transition-state theory on r2SCAN+rVV10 predicts that H2O adsorbed on a full inhibitor layer of pyridine (bound by pyridine → C5H4N* + H*; 2.0 per nm²) on amorphous MoO$_{3}$ with an OH density of 4.1 nm⁻², as a model of native Mo oxide (supercell area of 1.46 nm²) (remark: this method missed its lab check on layers' densities and losses; a structure isn't fully relaxed; its electronic state is in doubt; one patch of a glass that a learned potential made) has a Arrhenius activation energy of molecular desorption (250 °C) of 0.36 eV, a log10 of the prefactor of molecular desorption in s⁻¹ (250 °C) of 15.8, a log10 of the rate constant of molecular desorption in s⁻¹ (150 °C) of 11.4, a log10 of the rate constant of molecular desorption in s⁻¹ (250 °C) of 12.3 and a log10 of the rate constant of molecular desorption in s⁻¹ (350 °C) of 12.8.
transition-state theory on r2SCAN+rVV10 predicts that MoCl5 adsorbed on a full inhibitor layer of (dimethylamino)trimethylsilane (bound by SiMe3(NMe2) → SiC5H14N* + ½ H2; 2.2 per nm²) on bare Ru(10$\bar{1}$0) surface (supercell area of 0.92 nm²) (remark: not checked against measurements; r2SCAN+rVV10's magnetism here may be an artefact; with estimated vibrations) has a Arrhenius activation energy of molecular desorption (400 °C) of 5.46 eV, a log10 of the prefactor of molecular desorption in s⁻¹ (400 °C) of 19.1, a log10 of the rate constant of molecular desorption in s⁻¹ (250 °C) of -33.5, a log10 of the rate constant of molecular desorption in s⁻¹ (400 °C) of -21.8 and a log10 of the rate constant of molecular desorption in s⁻¹ (550 °C) of -14.3.
transition-state theory on r2SCAN+rVV10 gives tetrakis(dimethylamido)hafnium adsorbed on a full inhibitor layer of (dimethylamino)dimethyl(3,3,3-trifluoropropyl)silane (bound by SiMe2(C2H4CF3)(NMe2) → SiC6H13NF3* + CH3*; 1.3 per nm²) on bare W(110) surface (supercell area of 1.48 nm²) (remark: not checked against measurements; the inhibitors move aside, over an unknown barrier; with estimated vibrations) a Arrhenius activation energy of molecular desorption (250 °C) of 1.01 eV, a log10 of the prefactor of molecular desorption in s⁻¹ (250 °C) of 19.1, a log10 of the rate constant of molecular desorption in s⁻¹ (150 °C) of 7.0, a log10 of the rate constant of molecular desorption in s⁻¹ (250 °C) of 9.3 and a log10 of the rate constant of molecular desorption in s⁻¹ (350 °C) of 10.9.
transition-state theory on optB88-vdW//r2SCAN+rVV10 gives RuO4 adsorbed on Cl-covered Cu(100) (θ = 0.5 ML, fourfold hollow, c(2×2)) (supercell area of 1.01 nm²) (remark: not checked against measurements) a Arrhenius activation energy of molecular desorption (250 °C) of 0.26 eV, a log10 of the rate constant of molecular desorption in s⁻¹ (150 °C) of 11.7, a log10 of the rate constant of molecular desorption in s⁻¹ (250 °C) of 12.4, a log10 of the rate constant of molecular desorption in s⁻¹ (350 °C) of 12.7 and a log10 of the rate constant of molecular desorption in s⁻¹ (450 °C) of 13.0.
transition-state theory on optB88-vdW//r2SCAN+rVV10 gives MoCl5 adsorbed on a full inhibitor layer of butanethiol (bound by BuSH → C4H9S* + ½ H2; 7.0 per nm²) on bare Rh(111) (0.99 nm² cell) (remark: not checked against measurements; its electronic state is in doubt; r2SCAN+rVV10's magnetism here may be an artefact; the adsorbed precursor is ionized, so this holds only at about one per cell; with estimated vibrations) a Arrhenius activation energy of molecular desorption (400 °C) of 0.96 eV, a log10 of the rate constant of molecular desorption in s⁻¹ (250 °C) of 7.6, a log10 of the rate constant of molecular desorption in s⁻¹ (400 °C) of 9.7 and a log10 of the rate constant of molecular desorption in s⁻¹ (550 °C) of 11.0.
transition-state theory on optB88-vdW//r2SCAN+rVV10 gives tris(dimethylamino)silane adsorbed on a full inhibitor layer of (dimethylamino)trimethylsilane (bound by SiMe3(NMe2) + H* → SiC3H9* + C2H7N; 0.7 per nm²) on amorphous SiO$_{2}$ with a methylated surface, used as a model of SiOCH, having 2.8 Si-CH$_{3}$ and 1.4 OH per square nanometer (supercell area of 1.45 nm²) (remark: not checked against measurements; one patch of a glass that a learned potential made; the slab may have a lower form; with estimated vibrations) a Arrhenius activation energy of molecular desorption (250 °C) of 0.92 eV, a log10 of the rate constant of molecular desorption in s⁻¹ (150 °C) of 7.4, a log10 of the rate constant of molecular desorption in s⁻¹ (250 °C) of 9.5 and a log10 of the rate constant of molecular desorption in s⁻¹ (350 °C) of 10.9.
transition-state theory on r2SCAN+rVV10 gives bis(ethylbenzene)molybdenum adsorbed on a-InGaZnO$_{4}$ (6.9 OH/nm²) (supercell area of 1.16 nm²) (remark: not checked against measurements; an electron probably moves on adsorption; one patch of a glass that a learned potential made; the slab has a lower form) a Arrhenius activation energy of molecular desorption (250 °C) of 1.22 eV, a log10 of the prefactor of molecular desorption in s⁻¹ (250 °C) of 18.2, a log10 of the rate constant of molecular desorption in s⁻¹ (150 °C) of 3.6, a log10 of the rate constant of molecular desorption in s⁻¹ (250 °C) of 6.4, a log10 of the rate constant of molecular desorption in s⁻¹ (350 °C) of 8.3 and a log10 of the rate constant of molecular desorption in s⁻¹ (450 °C) of 9.6.
transition-state theory on r2SCAN+rVV10 gives MoO2Cl2 adsorbed on a full inhibitor layer of iodoethane (bound by EtI → C2H5* + I*; 1.7 per nm²), less one molecule per cell, on clean TiN(100) surface (supercell area of 1.78 nm²) (remark: not checked against measurements; its electronic state is in doubt; the inhibitors move aside, over an unknown barrier; with estimated vibrations) a Arrhenius activation energy of molecular desorption (400 °C) of 4.45 eV, a log10 of the prefactor of molecular desorption in s⁻¹ (400 °C) of 19.1, a log10 of the rate constant of molecular desorption in s⁻¹ (250 °C) of -23.8, a log10 of the rate constant of molecular desorption in s⁻¹ (400 °C) of -14.2 and a log10 of the rate constant of molecular desorption in s⁻¹ (550 °C) of -8.2.
transition-state theory on r2SCAN+rVV10 predicts that H2 adsorbed on AlN(0001), with NH2 on three in four of the top Al atoms and NH3 on the rest, carrying the product of Mo(MeCp)(CO)2(NO) → Mo(MeCp)(CO)(NO)* + CO (1.00 nm² cell) (remark: not checked against measurements; the polar slab has an unscreened field) has a Arrhenius activation energy of molecular desorption (250 °C) of 0.00 eV, a log10 of the prefactor of molecular desorption in s⁻¹ (250 °C) of 12.5, a log10 of the rate constant of molecular desorption in s⁻¹ (150 °C) of 12.4, a log10 of the rate constant of molecular desorption in s⁻¹ (250 °C) of 12.4, a log10 of the rate constant of molecular desorption in s⁻¹ (350 °C) of 12.4 and a log10 of the rate constant of molecular desorption in s⁻¹ (450 °C) of 12.4.
transition-state theory on r2SCAN+rVV10 predicts that tricarbonyl(trimethylenemethane)ruthenium adsorbed on a full inhibitor layer of bis(dimethylamino)dimethylsilane (bound by SiMe2(NMe2)2 → SiC4H12N* + C2H6N*; 1.3 per nm²), less one molecule per cell, on bare C54-TiSi2(001) (1.57 nm² cell) (remark: not checked against measurements; the adsorbed molecule has taken so much charge that it has all but reacted; the slab has a lower form; with estimated vibrations) has a Arrhenius activation energy of molecular desorption (250 °C) of 3.10 eV, a log10 of the rate constant of molecular desorption in s⁻¹ (150 °C) of -17.8, a log10 of the rate constant of molecular desorption in s⁻¹ (250 °C) of -10.7 and a log10 of the rate constant of molecular desorption in s⁻¹ (350 °C) of -5.9.
transition-state theory on rev-vdW-DF2//r2SCAN+rVV10 predicts that MoOCl4 adsorbed on NH$_{2}$/H-terminated Si(100)-(2×1) (one of each per dimer, all NH$_{2}$ on the same side of the dimer row) (supercell area of 1.18 nm²) (remark: not checked against measurements; an electron probably moves on adsorption) has a Arrhenius activation energy of molecular desorption (250 °C) of 1.21 eV, a log10 of the rate constant of molecular desorption in s⁻¹ (150 °C) of 2.7, a log10 of the rate constant of molecular desorption in s⁻¹ (250 °C) of 5.5, a log10 of the rate constant of molecular desorption in s⁻¹ (350 °C) of 7.4 and a log10 of the rate constant of molecular desorption in s⁻¹ (450 °C) of 8.7.
transition-state theory on ωB97M-V//r2SCAN+rVV10 predicts that (cyclopentadienyl)tris(dimethylamido)hafnium adsorbed on OH-passivated 4H-SiC(0001) (one Si–OH bond per topmost Si) (supercell area of 0.98 nm²) (remark: not checked against measurements; on the hexagonally stacked one of this polytype's two terraces) has a Arrhenius activation energy of molecular desorption (250 °C) of 0.76 eV, a log10 of the rate constant of molecular desorption in s⁻¹ (150 °C) of 10.0, a log10 of the rate constant of molecular desorption in s⁻¹ (250 °C) of 11.8 and a log10 of the rate constant of molecular desorption in s⁻¹ (350 °C) of 12.9.
transition-state theory on HSE06-D3(BJ)//r2SCAN+rVV10 predicts that H2 adsorbed on β-Si3N4(0001) with 6.0 OH and 6.0 NH per nm², carrying the product of O-H* + Ru(EtCp)(NC4H4) → O-Ru(EtCp)* + pyrrole (supercell area of 1.50 nm²) (remark: not checked against measurements; the slab has a lower form) has a Arrhenius activation energy of molecular desorption (250 °C) of 0.54 eV, a log10 of the rate constant of molecular desorption in s⁻¹ (150 °C) of 8.9, a log10 of the rate constant of molecular desorption in s⁻¹ (250 °C) of 10.1, a log10 of the rate constant of molecular desorption in s⁻¹ (350 °C) of 10.9 and a log10 of the rate constant of molecular desorption in s⁻¹ (450 °C) of 11.5.
transition-state theory on optB88-vdW//r2SCAN+rVV10 predicts that HfCl4 adsorbed on a full inhibitor layer of butyl(dimethylamino)dimethylsilane (bound by SiMe2(nBu)(NMe2) + H* → SiC6H15* + C2H7N; 2.5 per nm²), less one molecule per cell, on a-HfO$_{2}$ (6.7 OH/nm²) (supercell area of 1.19 nm²) (remark: not checked against measurements; one patch of a glass that a learned potential made; with estimated vibrations) has a Arrhenius activation energy of molecular desorption (250 °C) of 1.62 eV, a log10 of the rate constant of molecular desorption in s⁻¹ (150 °C) of -1.8, a log10 of the rate constant of molecular desorption in s⁻¹ (250 °C) of 2.0 and a log10 of the rate constant of molecular desorption in s⁻¹ (350 °C) of 4.4.
transition-state theory on ωB97M-V//r2SCAN+rVV10 gives HfCl4 adsorbed on a full inhibitor layer of butanethiol (bound by BuSH + OH* → C4H9S* + H2O; 5.8 per nm²), less one molecule per cell, on hydroxylated hexagonal La2O3(0001), with 10.0 OH per nm² (1.20 nm² cell) (remark: not checked against measurements; the slab has a lower form; the surface has many forms, and lower ones may exist; with estimated vibrations) a Arrhenius activation energy of molecular desorption (250 °C) of 0.54 eV, a log10 of the rate constant of molecular desorption in s⁻¹ (150 °C) of 10.0, a log10 of the rate constant of molecular desorption in s⁻¹ (250 °C) of 11.3 and a log10 of the rate constant of molecular desorption in s⁻¹ (350 °C) of 12.1.
transition-state theory on r2SCAN+rVV10 gives ethanol adsorbed on bare cubic TaN(100), distorted (1.54 nm² cell) (remark: not checked against measurements; a structure isn't fully relaxed; the ideal slab's distortion is peculiar to this cell) a Arrhenius activation energy of molecular desorption (250 °C) of 1.19 eV, a log10 of the prefactor of molecular desorption in s⁻¹ (250 °C) of 17.0, a log10 of the rate constant of molecular desorption in s⁻¹ (150 °C) of 2.7, a log10 of the rate constant of molecular desorption in s⁻¹ (250 °C) of 5.5, a log10 of the rate constant of molecular desorption in s⁻¹ (350 °C) of 7.3 and a log10 of the rate constant of molecular desorption in s⁻¹ (450 °C) of 8.6.
transition-state theory on r2SCAN+rVV10 gives HfCl4 adsorbed on a full inhibitor layer of butanethiol (bound by BuSH + OH* → C4H9S* + H2O; 5.5 per nm²), less one molecule per cell, on hydroxylated wurtzite ZnO(0001), with 5.6 bridging OH per nm² (1.44 nm² cell) (remark: not checked against measurements; the polar slab has an unscreened field; with estimated vibrations) a Arrhenius activation energy of molecular desorption (250 °C) of 0.82 eV, a log10 of the prefactor of molecular desorption in s⁻¹ (250 °C) of 17.9, a log10 of the rate constant of molecular desorption in s⁻¹ (150 °C) of 8.2, a log10 of the rate constant of molecular desorption in s⁻¹ (250 °C) of 10.0 and a log10 of the rate constant of molecular desorption in s⁻¹ (350 °C) of 11.3.
transition-state theory on rev-vdW-DF2//r2SCAN+rVV10 gives H2 adsorbed on hydroxylated monoclinic ZrO2(-111), with 4.5 bridging OH per nm², carrying the product of Mo(PhEt)2 → Mo(PhEt)* + PhEt (supercell area of 1.33 nm²) (remark: not checked against measurements; the precursor's own reaction is doubtful) a Arrhenius activation energy of molecular desorption (250 °C) of 0.11 eV, a log10 of the rate constant of molecular desorption in s⁻¹ (150 °C) of 12.6, a log10 of the rate constant of molecular desorption in s⁻¹ (250 °C) of 12.9, a log10 of the rate constant of molecular desorption in s⁻¹ (350 °C) of 13.0 and a log10 of the rate constant of molecular desorption in s⁻¹ (450 °C) of 13.1.
transition-state theory on optB88-vdW//r2SCAN+rVV10 gives tricarbonyl(cycloheptatriene)molybdenum adsorbed on a full inhibitor layer of acetic acid (bound by AcOH → C2H3O* + O* + ½ H2; 3.9 per nm²) on bare Mo(110) surface (supercell area of 1.54 nm²) (remark: not checked against measurements; with estimated vibrations) a Arrhenius activation energy of molecular desorption (250 °C) of 0.82 eV, a log10 of the rate constant of molecular desorption in s⁻¹ (150 °C) of 8.1, a log10 of the rate constant of molecular desorption in s⁻¹ (250 °C) of 10.0 and a log10 of the rate constant of molecular desorption in s⁻¹ (350 °C) of 11.3.
transition-state theory on rev-vdW-DF2//r2SCAN+rVV10 predicts that MoO2Cl2 adsorbed on a full inhibitor layer of acetylacetone (enol) (bound by Hacac + OH* → C5H7O2* + H2O; 2.8 per nm²) on native oxide of Co metal (wurtzite CoO(0001) model, 5.7 bridging OH groups per nm²) (supercell area of 1.40 nm²) (remark: not checked against measurements; this method nearly closes the oxide's gap; with estimated vibrations) has a Arrhenius activation energy of molecular desorption (400 °C) of 2.23 eV, a log10 of the rate constant of molecular desorption in s⁻¹ (250 °C) of -3.7, a log10 of the rate constant of molecular desorption in s⁻¹ (400 °C) of 1.1 and a log10 of the rate constant of molecular desorption in s⁻¹ (550 °C) of 4.1.
transition-state theory on r2SCAN+rVV10 predicts that tricarbonyl(trimethylenemethane)ruthenium adsorbed on a full inhibitor layer of aniline (bound by aniline → C6H6N* + ½ H2; 3.4 per nm²), less one molecule per cell, on uncovered WC(0001) terminated by W (supercell area of 0.88 nm²) (remark: not checked against measurements; the layer has a lower form; with estimated vibrations) has a Arrhenius activation energy of molecular desorption (250 °C) of 1.93 eV, a log10 of the prefactor of molecular desorption in s⁻¹ (250 °C) of 20.2, a log10 of the rate constant of molecular desorption in s⁻¹ (150 °C) of -2.8, a log10 of the rate constant of molecular desorption in s⁻¹ (250 °C) of 1.6 and a log10 of the rate constant of molecular desorption in s⁻¹ (350 °C) of 4.6.
transition-state theory on r2SCAN+rVV10 gives tricarbonyl(2,3-dimethylbutadiene)ruthenium adsorbed on hydroxylated rutile SnO2(110), with 4.7 terminal OH and 4.7 bridging OH per nm² (1.29 nm² cell) (remark: not checked against measurements; sensitive to the slab's thickness) a Arrhenius activation energy of molecular desorption (250 °C) of 0.55 eV, a log10 of the prefactor of molecular desorption in s⁻¹ (250 °C) of 17.7, a log10 of the rate constant of molecular desorption in s⁻¹ (150 °C) of 11.0 and a log10 of the rate constant of molecular desorption in s⁻¹ (250 °C) of 12.3.
transition-state theory on HSE06-D3(BJ)//r2SCAN+rVV10 predicts that H2 adsorbed on amorphous WO3 with 4.1 OH per nm² (a model of tungsten's native oxide), carrying the product of O-H* + RuCp2 → O-Ru(C5H5)* + CpH (supercell area of 1.46 nm²) (remark: not checked against measurements; one patch of a glass that a learned potential made; the precursor's own reaction is doubtful) has a Arrhenius activation energy of molecular desorption (250 °C) of 0.01 eV, a log10 of the rate constant of molecular desorption in s⁻¹ (150 °C) of 11.9, a log10 of the rate constant of molecular desorption in s⁻¹ (250 °C) of 12.0, a log10 of the rate constant of molecular desorption in s⁻¹ (350 °C) of 12.0 and a log10 of the rate constant of molecular desorption in s⁻¹ (450 °C) of 12.0.
transition-state theory on optB88-vdW//r2SCAN+rVV10 gives MoCl5 adsorbed on a full inhibitor layer of pyridine (bound by pyridine → C5H4N* + ½ H2; 4.2 per nm²) on bare Pt(111) surface (supercell area of 1.67 nm²) (remark: not checked against measurements; each molecule is taken to wait as the bound ion; the adsorbed precursor is ionized, so this holds only at about one per cell; with estimated vibrations) a Arrhenius activation energy of molecular desorption (400 °C) of 2.00 eV, a log10 of the rate constant of molecular desorption in s⁻¹ (250 °C) of -2.4, a log10 of the rate constant of molecular desorption in s⁻¹ (400 °C) of 1.9 and a log10 of the rate constant of molecular desorption in s⁻¹ (550 °C) of 4.6.